Simulation summary

initially bare Cu(111), then modified (added F: 6.1 per nm²), recoil ejection of CuF from the surface, kick along the outward normal to the group CuF as a whole with ligands that it shared with its neighbours, which has 9 Cu-Cu and 2 F-Cu bonds to the surface and whose Cu lies 1.44 Å below the highest atom, 0.66 nm² cell at 0 K, one trajectory after a recoil of 5.356 eV; r²SCAN molecular dynamics (remark: may be off, as the trajectory didn't conserve energy well); magnetic moment summed over the atomic spheres of the CuF at 145.53 fs: 0.00 Bohr magnetons; magnetic moment summed over the atomic spheres of the CuF at 181.49 fs: 0.00 Bohr magnetons; magnetic moment summed over the atomic spheres of the CuF at 217.45 fs: 0.00 Bohr magnetons